At the DFT (r2SCAN) level, Ru2FeSn (Fm-3m) shows a shear modulus of 101 GPa and a Young's modulus of 263 GPa.
According to DFT (r2SCAN), Li4CoFeS4 (Cm) has a shear modulus of 15 GPa and a Young's modulus of 40 GPa.
At the r2SCAN+rVV10 level, ZnGe2Sb2 (C2/m) shows a shear modulus of 33 GPa and a Young's modulus of 82 GPa.
According to DFT (r2SCAN), Mg3MnCoNi (F-43m) has a shear modulus of 46 GPa and a Young's modulus of 113 GPa.
According to r2SCAN+rVV10, Pm3TlN (Pm-3m) has a shear modulus of 60.6 GPa and a Young's modulus of 148 GPa.
According to DFT (r2SCAN), SrOs2As2 (I4/mmm) has a shear modulus of 34 GPa and a Young's modulus of 91 GPa.
According to DFT (LDA), FePd2Be3 (P4/mmm) has a shear modulus of 107 GPa and a Young's modulus of 274 GPa.
At the DFT (r2SCAN) level, K4CdSbAs (R3m) shows a shear modulus of 7 GPa and a Young's modulus of 17 GPa.
At the r2SCAN+rVV10 level, ordered BiSbTe0.5Se2.5 (P21/m) shows a shear modulus of 15 GPa and a Young's modulus of 37 GPa.
According to r2SCAN+U, NaMo2O4 (C2/c) has a shear modulus of 40 GPa and a Young's modulus of 107 GPa.
According to DFT (r2SCAN), SrFe4C3 (P4/mmm) has a shear modulus of 67 GPa and a Young's modulus of 172 GPa.
At the DFT (r2SCAN) level, SnTaO3 (C2) shows a shear modulus of 37 GPa and a Young's modulus of 95 GPa.
At the r2SCAN+U level, Y2FeMoO6 (P21/c) shows a shear modulus of 79 GPa and a Young's modulus of 208 GPa.
At the DFT (r2SCAN) level, Ti3MoMn6Al2 (P3m1) shows a shear modulus of 83 GPa and a Young's modulus of 192 GPa.
According to DFT (r2SCAN), Lu3FeCo2C3 (P-4m2) has a shear modulus of 72 GPa and a Young's modulus of 185 GPa.
At the DFT (r2SCAN) level, Nb4C3N (P63/mmc) shows a shear modulus of 191 GPa and a Young's modulus of 476 GPa.
According to DFT (r2SCAN), NbBe12 (Fm-3c) has a shear modulus of 105 GPa and a Young's modulus of 248 GPa. Measurements on NbBe12 (D2b, I4/mmm) find a shear modulus of 85.8 GPa (highly anisotropic compound) and a Young's modulus of 220 GPa (highly anisotropic compound).
According to r2SCAN+rVV10, Bi14Mo5O36 (C2) has a shear modulus of 37 GPa and a Young's modulus of 95 GPa.
According to r2SCAN+U, CuZnO2 (Pnnm) has a shear modulus of 27 GPa and a Young's modulus of 74 GPa.
At the DFT (r2SCAN) level, Ti5MoAl2 (I4/mmm) shows a shear modulus of 59 GPa and a Young's modulus of 154 GPa.
According to r2SCAN+rVV10, syngenite K2Ca(SO4)2·H2O has a shear modulus of 20 GPa and a Young's modulus of 52 GPa.
At the r2SCAN+U level, La2CuCrO6 (P-1) shows a shear modulus of 53 GPa and a Young's modulus of 143 GPa.
At the r2SCAN+U level, CuPdO2 (I41/amd) shows a shear modulus of 33 GPa and a Young's modulus of 94 GPa.
According to DFT (r2SCAN), MnP (P63/mmc) has a shear modulus of 58 GPa and a Young's modulus of 137 GPa.